r²SCAN+rVV10 gives AgC$_6$F$_5$ in Cmcm a highest phonon frequency of 1647 cm-1, a mean phonon frequency of 608 cm-1, a Debye temperature of the mean phonon frequency of 1166 K, a widest phonon gap of 195 cm-1, a zero point energy of 113.0 meV/atom and an isochoric specific heat at 298 K of 0.640 J/(g K). r²SCAN and HSE06 predicts that Pb4Cu(SO4)2(OH)6 in P-1 has a strongest infrared line of 3494 cm-1, a strongest infrared line's intensity of 2591 km/mol, a total infrared intensity of 17529 km/mol and a highest polar longitudinal frequency of 3727 cm-1. DFT (r2SCAN) gives SrNb$_2$V$_2$O$_{11}$ in R-3m (remark: has imaginary modes) an electronic permittivity of 4.51, a refractive index of 2.12, a birefringence of 0.155, a reflectance below the gap of 0.129, an electronic polarisability of 30.9 Å³ per formula unit and a highest polar longitudinal frequency of 1029 cm-1. PBEsol + SOC predicts that Li2AgSn in F-43m has a resistivity rise at 300 K of 0.37 % per K, a resistivity at 77 K of 1.5 μΩ cm, a resistivity of 8nm wire along best of three axes at 300 K of 23 μΩ cm, a current weighted mean free path at 300 K of 14 nm, a Drude lifetime at 300 K of 13 fs and an electronic thermal conductivity by Wiedemann Franz at 300 K of 82 W/(m K). r²SCAN+U gives Zn$_2$CoO$_4$ in P4$_1$22 (T = 300 K) a median free path (heat carriers) of 180 nm, a median speed (heat carriers) of 3.5 km/s and a median lifetime (heat carriers) of 37 ps. r²SCAN+U gives Cs$_2$VO(P$_2$O$_7$) in Pnma a vibrational free energy (50 K) of 80 meV/atom, a vibrational free energy (100 K) of 76 meV/atom, a vibrational free energy (200 K) of 62 meV/atom, a vibrational free energy (298 K) of 40 meV/atom, a vibrational free energy (600 K) of -59 meV/atom and a vibrational free energy (1000 K) of -243 meV/atom. HSE06 + SOC gives electrons in the conduction band of SrGe(PO$_4$)$_2$ in C2/m a highest power factor over relaxation time (with a coefficient of at least 100 microvolt per K, 300 K) of 3.4 ×10¹⁰ W/(m K² s) and a highest power factor over relaxation time (with a coefficient of at least 100 microvolt per K, 600 K) of 19 ×10¹⁰ W/(m K² s). r²SCAN+rVV10 gives Ge$_2$Sb$_2$S$_5$ in P-3m1 (remark: without LO-TO splitting) a highest zone-center phonon frequency of 300 cm-1. DFT (r2SCAN) gives V$_2$Cr$_2$C$_3$ in C2/m a highest phonon frequency of 745 cm-1, a mean phonon frequency of 424 cm-1, a Debye temperature of the mean phonon frequency of 813 K, a widest phonon gap of 180 cm-1, a zero point energy of 78.8 meV/atom and an isochoric specific heat at 298 K of 0.507 J/(g K). DFT (r2SCAN) gives bulk Janus 3R-MoSeS a powder d of 31.5 pm/V, a largest d with pump and harmonic polarised alike of 68.0 pm/V and a Miller ratio of 0.020 pm/V. DFT (r2SCAN) predicts that ZnSnSbP in Cc has a mean static permittivity of 16.0, a mean polar phonon of 32 meV and a mean phonon of 21 meV. DFT (r2SCAN) gives SrCoSi in P4/nmm a highest phonon energy of 49 meV.